Calculated properties

- one CH4 molecule on suspended graphene containing a single-ring six-atom hole, dissociative chemisorption state: r²SCAN+rVV10 (remark: one such state, which may not be the lowest) center-of-mass distance from the midplane of the sheet 0.00 Å, lateral distance of the center of mass from the defect center 1.17 Å, Bader charge of the molecule's atoms together 0.23 e, d_min(H_mol–C_sheet) 1.08 Å, minimum distance between any C atom of the molecule and any C atom of the sheet 1.57 Å, longest C-H distance between the molecule's formerly bonded atoms 3.221 Å